DFT results

indium nitride [P63mc], B_In at the (0001) I1 stacking fault, charge state 0 | r²SCAN (remark: not checked against measurements; a lower structure may be missing) | segregation energy (on the site nearest the fault plane, negative if bound) 0.039 eV | segregation energy (on the lowest site near the fault, negative if bound) -0.006 eV | change in the fault energy per 1% of sites (estimated for a dilute random solution) -0.5 mJ/m²
indium arsenide [F-43m], Ge substituting for As at the (110) antiphase boundary, after a lateral shift from the ideal structure, charge state -1 | HSE06 on r2SCAN geometries (remark: not checked against measurements; the reference site may not be converged) | segregation energy (on the site nearest the fault plane, negative if bound) -0.383 eV
GaN [F-43m], interstitial Cu at the intrinsic stacking fault on (111), charge +1 | HSE06 on r2SCAN geometries (remark: not checked against measurements) | segregation energy (on the lowest site in the fault, negative if bound, from the side of the polar fault on which the guest's energy is lower) 0.194 eV | segregation energy (on the lowest site near the fault, negative if bound, from the side of the polar fault on which the guest's energy is lower) 0.003 eV
Sb in place of one Ta atom 1.2 Å below the Si-terminated TaSi2(10-12) surface, Sb relaxes off the site | r2SCAN+rVV10 on rescaled rev-vdW-DF2 geometries (remark: the same calculation in rev-vdW-DF2 missed its lab check on pure metals; reference state: metastable, as a structure with a displaced host atom lies lower) | segregation energy (from the like site 4.2 Å deep, negative if this site is favored) -3.68 eV
copper [Fm-3m], silver on the copper sublattice at the γus configuration for (111) slip by 1/6[11-2] | r²SCAN (remark: not checked against measurements) | segregation energy (on the site nearest the fault plane, negative if bound) -0.070 eV | change in the fault energy per 1% of sites (estimated for a dilute random solution) -2.9 mJ/m²
platinum [Fm-3m], W substituting for Pt at an intrinsic stacking fault (ISF) on (111) | RPBE on r2SCAN geometries (remark: not checked against measurements) | segregation energy (on the site nearest the fault plane, negative if bound) -0.055 eV
niobium [Im-3m], sulfur on the niobium sublattice at the γus configuration for (110) slip by 1/2[1-11] | RPBE on r2SCAN geometries (remark: not checked against measurements; a lower structure may be missing) | segregation energy (on the site nearest the fault plane, negative if bound) -0.605 eV
AlN [P63mc], Te on N's site at the prismatic stacking fault on (11-20), with a shift of 1/2[1-101], charge +1 | PBEsol on r2SCAN geometries (remark: not checked against measurements) | segregation energy (on the site nearest the fault plane, negative if bound) -1.175 eV
zinc telluride [F-43m], P replacing Te at the coherent twin interface with (111) twin plane, rotational twin, defect charge q = -1 | r²SCAN (remark: not checked against measurements) | segregation energy (on the site nearest the fault plane, negative if bound, from the side of the polar fault on which the guest's energy is lower) 0.032 eV | segregation energy (on the lowest site near the fault, negative if bound, from the side of the polar fault on which the guest's energy is lower) 0.001 eV
GaAs [F-43m], Cd on Ga's site at the antiphase boundary on (110), after sliding sideways from the ideal structure, charge -1 | PBEsol on rescaled r2SCAN geometries (VASP) (remark: not checked against measurements; the reference site may not be converged) | segregation energy (on the site nearest the fault plane, negative if bound) 0.203 eV | segregation energy (on the lowest site near the fault, negative if bound) -0.108 eV
silicon carbide [P63mc], substitutional Sb on the Si site at the (4,4) quadruple Shockley stacking fault on the (0001) plane, 4H stacking, Zhdanov indices ordered towards the Si face, total charge +1 e | PBEsol on rescaled r2SCAN geometries (VASP) (remark: not checked against measurements; uncertain by about 0.01 eV from the potential step across the fault) | segregation energy (on the site nearest the fault plane, negative if bound, from the bulk's hexagonal site, from the side of the polar fault on which the guest's energy is lower) 0.129 eV | segregation energy (on the lowest site near the fault, negative if bound, from the bulk's hexagonal site, from the side of the polar fault on which the guest's energy is lower) 0.117 eV
W in place of one Si atom in the top plane of the Si-terminated MnP-type RhSi(011) surface, b < a < c setting | BEEF-vdW on rescaled rev-vdW-DF2 geometries (remark: the same calculation in rev-vdW-DF2 missed its lab check on pure metals; magnetic, but relaxed without spin; reference state: a whole plane shifted sideways, so it may depend on the slab's size) | segregation energy (from the like site 4.2 Å deep, negative if this site is favored) 0.20 eV